Formula, System, Functional, Remark, IP [eV]
Ge2Bi2Se5, free-standing 2D crystal, DFT-LDA, -, 5.6
Hf4Se3Te5, "sheet, -0.75% biaxial strain in its plane", r2SCAN meta-GGA, -, 4.8
americium oxychloride, free-standing 2D crystal, rev-vdW-DF2+U+SOC, -, 6.2
SnZnSe2, "sheet, +1.2% biaxial strain in its plane", PBEsol+D3(BJ), doubtful, 5.3